Computed values

zinc-blende GaN (space group F4̄3m)
functional: r2SCAN meta-GGA
Fröhlich effective mass for holes: 0.92 m_0
Frohlich mass (electron): 0.18 m_0

Hf3SnO8 (space group P2)
functional: r2SCAN meta-GGA
Fröhlich effective mass for holes: 4.6 m_0
Frohlich mass (electron): 1.2 m_0

zircon-type ZrSiO₄
functional: r2SCAN meta-GGA
Fröhlich effective mass for holes: 2.9 m_0
Frohlich mass (electron): 4.1 m_0

Ag₂BeGeS₄ (space group I4̄)
functional: r2SCAN meta-GGA
Fröhlich effective mass for holes: 1.0 m_0
Frohlich mass (electron): 0.24 m_0

calcite-type ScBO₃ (space group R3̄c)
functional: r2SCAN meta-GGA
Fröhlich effective mass for holes: 3.1 m_0
Frohlich mass (electron): 1.6 m_0

chalcopyrite ZnGeAs₂
functional: r2SCAN meta-GGA
Fröhlich effective mass for holes: 0.22 m_0
Frohlich mass (electron): 0.042 m_0

In₇AlSb₈ (space group F4̄3m)
functional: r2SCAN meta-GGA
Fröhlich effective mass for holes: 0.34 m_0
Frohlich mass (electron): 0.024 m_0

BaSi₆ON₈ (space group Imm2)
functional: r2SCAN meta-GGA
Fröhlich effective mass for holes: 2.3 m_0
Frohlich mass (electron): 0.99 m_0

HfZrO₄ (space group P2₁)
functional: r2SCAN meta-GGA
Fröhlich effective mass for holes: 2.3 m_0
Frohlich mass (electron): 2.6 m_0

Cs₃NiF₇ (space group P4/mbm)
functional: r2SCAN meta-GGA
remark: The zero-point shift is larger than 1.5 eV, far beyond any that we have tested, so it's doubtful; By 300 K the gap moves by over half of itself, which is too much for a theory of second order
Fröhlich effective mass for holes: 5.4 m_0

BaGe₇P₁₂ (space group R3̄)
functional: r2SCAN meta-GGA
Fröhlich effective mass for holes: 0.50 m_0
Frohlich mass (electron): 0.69 m_0

moissanite-6H (SiC)
functional: r2SCAN meta-GGA
Fröhlich effective mass for holes: 1.2 m_0
Frohlich mass (electron): 0.76 m_0